With r2SCAN+rVV10, we obtain for the reaction Ru(EtCp)2 → C14H17Ru* + H* (by C-H scission; Ru(EtCp)2 = bis(ethylcyclopentadienyl)ruthenium) at a full inhibitor layer of (dimethylamino)trimethylsilane (bound by SiMe3(NMe2) → SiC5H14N* + ½ H2; 2.2 per nm²) on clean ruthenium (10-10) surface (A = 0.92 nm² per cell) (remark: not checked against measurements; its electronic state is in doubt; r2SCAN+rVV10's magnetism here may be an artefact) an activation barrier (from the adsorbed state) of 0.81 eV.

Calculations on HfCl4 adsorbed on a full inhibitor layer of (tert-butyl)(dimethylamino)dimethylsilane (bound by SiMe2(tBu)(NMe2) + H* → SiC6H15* + C2H7N; 2.1 per nm²), less one molecule per cell, on amorphous SiO2 with 4.1 OH/nm² (A = 1.45 nm² per cell) with rev-vdW-DF2//r2SCAN+rVV10 (remark: not checked against measurements; one patch of a glass that a learned potential made; the slab has a lower form) yield a molecular adsorption energy (negative if bound) of -0.85 eV.

With transition-state theory on rev-vdW-DF2//r2SCAN+rVV10, we obtain for the reaction HfI4 → HfI3* + I* at a full inhibitor layer of ethanol (bound by EtOH → C2H5O* + ½ H2; 6.7 per nm²), less one molecule per cell, on clean tungsten (110) surface (1.48 nm² supercell, gas pressure 10 Pa) (remark: not checked against measurements; from a constrained structure, not a true saddle; the inhibitors move aside, over an unknown barrier; the reference layer relaxed to a lower form; the top may be a constrained point on the way into the layer; with estimated vibrations) a log10 of the rate constant of the reaction from the adsorbed state in s⁻¹ (250 °C) of 6.8, a log10 of the reverse rate constant in s⁻¹ (250 °C) of 10.6 and a log10 of the forward rate per site in s⁻¹, ignoring the reverse reaction (250 °C) of -3.8.

Calculations on the reaction PC4H10O3* → C4H8 + PH2O3* at a full inhibitor layer of butylphosphonic acid (bound by BuPO3H2 → PC4H10O3* + ½ H2; 5.6 per nm²) on clean TiN(100) (A = 1.78 nm² per cell) with RPBE//r2SCAN+rVV10 (remark: r2SCAN+rVV10 missed its lab check on layers' densities and losses; other bonds change too; the products may lie far above their lowest places) yield a reaction energy (to the adsorbed products) of 0.53 eV.

Calculations on HfCl4 adsorbed on a full inhibitor layer of methanethiol (bound by MeSH + OH* → CH3S* + H2O; 3.3 per nm²), less one molecule per cell, on amorphous HfO2 with 6.7 OH/nm² (A = 1.19 nm² per cell) with transition-state theory on r2SCAN+rVV10 (remark: not checked against measurements; one patch of a glass that a learned potential made; with estimated vibrations) yield a Arrhenius activation energy of molecular desorption (250 °C) of 1.59 eV, a log10 of the prefactor of molecular desorption in s⁻¹ (250 °C) of 17.8, a log10 of the rate constant of molecular desorption in s⁻¹ (150 °C) of -1.1, a log10 of the rate constant of molecular desorption in s⁻¹ (250 °C) of 2.5 and a log10 of the rate constant of molecular desorption in s⁻¹ (350 °C) of 5.0.

Calculations on the reaction Ru(PhEt)(Et-chd) → Ru(Et-chd)* + PhEt* (Ru(PhEt)(Et-chd) = (1-ethyl-1,4-cyclohexadiene)(ethylbenzene)ruthenium) on bare Cu(111) (1.48 nm² cell, gas at 10 Pa) with transition-state theory on r2SCAN+rVV10 (remark: this method missed its lab check on sticking probabilities; the saddle may be that of another motion) yield a Arrhenius activation energy of the reaction from the adsorbed state (250 °C) of 0.83 eV, a log10 of the prefactor of the reaction from the adsorbed state in s⁻¹ (250 °C) of 12.7, a log10 of the rate constant of the reaction from the adsorbed state in s⁻¹ (250 °C) of 4.7, a log10 of the reverse rate constant in s⁻¹ (250 °C) of 0.1 and a log10 of the forward rate per site in s⁻¹, ignoring the reverse reaction (250 °C) of 3.0.